First-principles data

1. Mo(110) on cubic CdSe(110): r2SCAN+rVV10 with HSE06 band edges (remark: this method failed a lab check: a barrier's change between two metals on one substrate) electron Schottky barrier -0.37 eV, hole Schottky barrier 1.76 eV
2. WS2 monolayer/Pr0.8B0.2O1.5 interface: r2SCAN with hybrid band edges (remark: a learned potential made the glass; this method failed its lab check; 4f levels left out) conduction-band offset (Pr0.8B0.2O1.5 minus WS2) 3.317 eV, valence-band offset (WS2 minus Pr0.8B0.2O1.5) 0.06 eV
3. CdSe0.625S0.375/Al0.1875In0.8125As heterojunction on InAs(110): HSE06 + spin-orbit coupling valence-band offset (CdSe0.625S0.375 minus Al0.1875In0.8125As) -0.914 eV, theoretical band gap of CdSe0.625S0.375 1.527 eV, theoretical band gap of Al0.1875In0.8125As 0.537 eV
4. WSeTe on MoSSe: HSE06 with r2SCAN's spin-orbit shift theoretical band gap of MoSSe 1.938 eV, theoretical band gap of WSeTe 1.493 eV
5. Cu2CdGeTe4(001)/Ge(100) heterojunction: r2SCAN+rVV10 with HSE06 band edges valence-band offset (Cu2CdGeTe4 minus Ge) -0.32 eV, conduction-band offset (Cu2CdGeTe4 minus Ge) -0.47 eV
6. crystalline MoWN2 on amorphous HfO2: r2SCAN with HSE06 band edges (remark: a learned potential made the glass; doubtful) hole Schottky barrier 3.601 eV
7. MoSe2 monolayer/Al0.5Zr0.5O1.27N0.32 interface: dielectric-dependent PBE0 (remark: a learned potential made the glass; this method failed its lab check) theoretical Eg of the dielectric 4.922 eV
8. NbSb2(001)/tetragonal PbTiO3(100) interface: r2SCAN+rVV10 (remark: this method failed a lab check: work of separation) W_sep 1.80 J/m2
9. In(101) on N-ended TaN(0001) (tungsten carbide structure): r2SCAN+rVV10 W_sep 2.12 J/m2, min(W_sep, 2γ_metal) 1.03 J/m2, contact angle 0 degrees, interfacial separation 1.66 Å
10. NiGe on AlGaAs2(110): r2SCAN with HSE06 band edges (remark: this method failed a lab check: a barrier's change between two contacts on one III–V crystal; this method failed a lab check: a barrier's change between two nitrides or other such compounds on Si or Ge) electron Schottky barrier 0.88 eV, hole Schottky barrier 0.86 eV
11. largely disordered Lu on top of HfO2, with 4.5 interfacial O atoms per nm²: r2SCAN with HSE06 band edges (remark: a learned potential made the glass; doubtful) hole Schottky barrier 4.568 eV
12. Pd(001)/Al2SiO5(101) (andalusite type) interface: r2SCAN+rVV10 interfacial separation 1.56 Å
13. SnS/PtS2 vdW heterojunction: r2SCAN+rVV10 Eb 19.74 meV/Å^2, interlayer spacing 3.184 Å, interfacial dipole step ΔV -0.403 eV
14. WSe2 monolayer/B0.8Ba0.2O1.4 interface: dielectric-dependent PBE0 (remark: a learned potential made the glass; this method failed its lab check) theoretical Eg of the dielectric 8.386 eV
15. Fd-3m C(111) on Im-3m Mo(111): r2SCAN+rVV10 (remark: an idealized interface; this method failed its lab check) inverse interfacial capacitance density at fixed ionic positions -5.1 m²/F, clamped-ion EOT penalty -1.8 Å
16. KSb0.25Ta0.75O3/K0.5Ag0.5Ta0.75Sb0.25O3 heterojunction on PrScO3(001): a dielectric-dependent hybrid + spin-orbit coupling (remark: this method failed a lab check: barrier for electrons) conduction-band offset (K0.5Ag0.5Ta0.75Sb0.25O3 minus KSb0.25Ta0.75O3) 0.011 eV
17. phosphorene monolayer/VN(100) interface: r2SCAN+rVV10 with HSE06 band edges (remark: this method failed a lab check: a barrier's change between two contacts, against spectra) electron Schottky barrier 0.254 eV, hole Schottky barrier 1.263 eV
18. Rh(001)/Al2SiO5(001) (andalusite type) interface: r2SCAN+rVV10 interfacial separation 1.69 Å
19. Bi(01-15)/Pb2ZrTiO6(110) [perovskite (100)] interface: r2SCAN+rVV10 (remark: this method failed a lab check: work of separation) W_sep 0.38 J/m2
20. Fd-3m TiW(110) [bcc (110)] on I4/m Zr5Te4(100): r2SCAN+rVV10 W_sep 1.74 J/m2, shortest nearest-neighbour distance across the interface 2.62 Å, work function difference (TiW minus Zr5Te4) 1.17 eV
21. 4H-SiC/La0.8Al0.2O1.29N0.14 interface: dielectric-dependent PBE0 (remark: a learned potential made the glass) theoretical Eg of the dielectric 4.171 eV
22. F-43m AlP(111)A on P63mc ZnS(0001)B [4H polytype]: r2SCAN+rVV10 W_sep 2.50 J/m2, shortest nearest-neighbour distance across the interface 2.26 Å, interface dipole barrier -0.62 eV
23. P42/nmc ZrO2(001) on 4H SiC(11-20): r2SCAN+rVV10 W_sep 3.77 J/m2, shortest nearest-neighbour distance across the interface 1.67 Å, interface dipole barrier -0.26 eV
24. Co(0001)/TiO2(101) (rutile structure) interface: r2SCAN+rVV10 interfacial separation 1.62 Å